Computed values

Compound  Case  Functional  Closest C···W contact, C of the molecule to W of the surface [Å]  Height of the precursor's Hf relative to the undisturbed layer's topmost non-H atom [Å]  Bader net charge of the adsorbate [e]
bare (110) face of tungsten  (cyclopentadienyl)tris(dimethylamido)hafnium adsorbed on a full inhibitor layer of benzenethiol (bound by PhSH → C6H5* + S* + ½ H2; 2.0 per nm²), less one molecule per cell,, 1.48 nm² cell  r2SCAN+rVV10  2.11  1.9  -1.11